[GW (G₀W₀@r2SCAN)] Ge1 Si1 in #51: calculated band gap E_g = 1.0 eV [lab value: Si0.5Ge0.5 (alloy, amorphous): optical gap = 1.43 eV (film, hydrogenated a-Si,Ge:H, about 50 at.% Ge, magnetron sputtered, Tauc plot)]
[r²SCAN] Ag1 Gd1 Mg2 in #225: calculated band gap E_g = 0.0 eV
[HSE] Cl8 Fr6 Sn1 in #148: calculated band gap E_g = 4.5 eV
[HSE] Cd2 F7 Tl3 in #139: calculated band gap E_g = 5.0 eV